Calculated properties

GGA-PBEsol gives a sheet of WTe2 (-1% biaxial strain in its plane) an ionization potential of 4.73 eV.

GGA-PBE predicts that a 2D sheet of ordered InSe0.5S0.5 (-1.2% in-plane biaxial strain) (remark: doubtful) has an ionization potential of 6.43 eV.

GGA-PBE gives a sheet of SnScSbTe4 (remark: doubtful) an ionization potential of 4.48 eV.

DFT-LDA predicts that a 2D sheet of SeSn (+1.5% in-plane biaxial strain) has an ionization potential of 4.83 eV.

GGA-PBEsol gives a 2D sheet of CdCl2 an ionization potential of 7.92 eV.

GGA-PBEsol predicts that a 2D sheet of Ge2SbScSe5 (remark: doubtful) has an ionization potential of 4.87 eV.

PBE0@PBE gives a 2D sheet of BiSbTe3 (remark: doubtful) an ionization potential of 5.77 eV.

GGA-PBEsol gives a 2D sheet of ordered ZnSe0.5Te0.5 (with the lattice vectors of Sn2SeTe) (remark: doubtful: a control may not isolate what it is meant to, or may not be quite as described) an ionization potential of 5.59 eV.